DFT results

* reaction of H3PO4 with InCl2(H2O)–AsH2 (model compound for InAs) that cleaves the In–As linkage in aqueous solution, 3 further explicit waters, etchant at 1 mol/L, a path on which the metal first binds the new group: r2SCAN-D4/SMD//B3LYP-D4 (remark: this method missed its lab check; includes the metal's uptake of water; the metal may hold too few waters) Gibbs free energy at 25 °C of intermediate Int1 (after the metal binds a new ligand other than water, before bond cleavage) referenced to the infinitely separated reactants -17.2 kJ mol⁻¹, ΔG(TS2, 2 H transfers) vs. separated reactants at 25 °C 44.6 kJ mol⁻¹
* Si–Si bond scission by aqueous HF2⁻ in SiH2(OH)-Si(SiH3)2GeH3 (SiGe cluster model), 3 further explicit waters, etchant at 1 mol/L, associative path: LC-ωPBE-D3(BJ)/SMD//B3LYP-D4 (remark: this method missed its lab check) relative Gibbs energy of intermediate 1 (adduct, 25 °C, separated reactants = 0) 34.1 kJ mol⁻¹, G_rel of intermediate 2 after bond scission and attachment of a new group to the center (25 °C, reference: separated reactants) 45.7 kJ mol⁻¹, Gibbs free energy change at 25 °C from the isolated reactants to the third transition state (transfer of hydrogen) 53.9 kJ mol⁻¹
* aqueous cleavage of the Si-O bond of Si(OH)3-OAl(OH)3⁻ (a cluster model of a silicate of Al) by F⁻, 3 further explicit waters, etchant at 1 mol/L, associative path: r2SCAN-D4/SMD//B3LYP-D4 (remark: this method missed its lab check; continuum solvation is poor at so high a charge; includes the metal's uptake of water; the metal may hold too few waters; forms with a further bridge, which can be much lower, were left out) relative Gibbs energy of intermediate 1 (adduct, 25 °C, separated reactants = 0) 52.0 kJ mol⁻¹, relative Gibbs energy of TS2 (hydrogen transfer, 25 °C, separated reactants as zero) 73.8 kJ mol⁻¹, second-intermediate free energy referenced to the free reactants (adduct, 25 °C) 62.1 kJ mol⁻¹, Gibbs free energy of TS3 (Si-O bond cleavage) relative to the separated reactants at 25 °C 80.0 kJ mol⁻¹
* Si-Si scission by F⁻(aq) (Si model cluster: SiF3-SiH2SiH3), 3 further explicit waters, etchant at 1 mol/L, associative path: PBE0-D3(BJ)/SMD//B3LYP-D4 (remark: this method missed its lab check) relative Gibbs energy of intermediate 1 (adduct, 25 °C, separated reactants = 0) -22.4 kJ mol⁻¹, ΔG‡(TS2) with respect to the separated reactants for Si–O bond formation at 25 °C 4.8 kJ mol⁻¹, second-intermediate free energy referenced to the free reactants (adduct, 25 °C) -3.1 kJ mol⁻¹, TS3 Gibbs energy relative to the reactant asymptote, Si-Si bond rupture, 25 °C 48.8 kJ mol⁻¹, free-energy change for forming the third intermediate (cleaved bond, new group at the reaction centre) from the separated reactants at 25 °C 21.4 kJ mol⁻¹, ΔG_TS4 relative to the sum of the isolated reactants (transfer of 2 H, T = 25 °C) 21.5 kJ mol⁻¹
* aqueous H2O2 + NH3 oxidation of the Si–H bond of SiF3-H, 3 further explicit waters, etchant at 1 mol/L, its parts already together, multistep oxidation: ωB97M-V/SMD//B3LYP-D4 (remark: this method missed its lab check) relative Gibbs energy of intermediate 1 (adduct, 25 °C, separated reactants = 0) -20.6 kJ mol⁻¹, ΔG‡(TS2) with respect to the separated reactants for Si–O bond formation at 25 °C -9.6 kJ mol⁻¹, second-intermediate free energy referenced to the free reactants (adduct, 25 °C) -11.3 kJ mol⁻¹, Gibbs free energy of the product complex relative to the separated reactants at 25 °C -485.4 kJ mol⁻¹
* the aqueous oxidation of the In-Sb bond of In(OH)2(H2O)-SbH2 (a cluster model of InSb) by Br2, 3 further explicit waters, etchant at 1 mol/L, multistep oxidation: PBE0-D3(BJ)/SMD//B3LYP-D4 (remark: this method missed its lab check; includes the metal's uptake of water; the metal may hold too few waters) Gibbs energy of the first intermediate relative to the separated reactants, with the bond whole and no new group other than water on the metal after the oxidant has split, 25 °C -177.7 kJ mol⁻¹, relative Gibbs free energy of intermediate 2 vs. separated reactants, target bond still intact, no new ligand other than water on the metal after oxidant cleavage, at 25 °C -191.3 kJ mol⁻¹, Gibbs free energy of TS3 (In-Sb bond cleavage) relative to the separated reactants at 25 °C -169.1 kJ mol⁻¹, Gibbs free energy of the product complex relative to the separated reactants at 25 °C -266.1 kJ mol⁻¹
* aqueous reaction of H3PO4 with the In-silicate model cluster [In(OH)3-OSi(OH)3]⁻ to break the In-O bond, 3 further explicit waters, etchant at 1 mol/L, a path on which the metal first binds the new group: LC-ωPBE-D3(BJ)/SMD//B3LYP-D4 (remark: this method missed its lab check; a structure keeps a stray imaginary mode; includes the metal's uptake of water; the metal may hold too few waters; forms with a further bridge, which can be much lower, were left out) Gibbs free energy at 25 °C of intermediate Int1 (after the metal binds a new ligand other than water, before bond cleavage) referenced to the infinitely separated reactants -70.4 kJ mol⁻¹
* SiH2(OH)-SnH3 + H2O2 reaction in water (Si–Sn bond oxidation, cluster model of SiGeSn), 3 further explicit waters, etchant at 1 mol/L, multistep oxidation: ωB97M-V/SMD//B3LYP-D4 (remark: this method missed its lab check) relative Gibbs energy of intermediate 1 (adduct, 25 °C, separated reactants = 0) 75.6 kJ mol⁻¹, second-intermediate free energy referenced to the free reactants (adduct, 25 °C) 35.4 kJ mol⁻¹, Gibbs energy of the third transition state relative to the separated reactants (Sn-O forming, Si-Sn breaking, O-O breaking and H transfer, 25 °C) 74.6 kJ mol⁻¹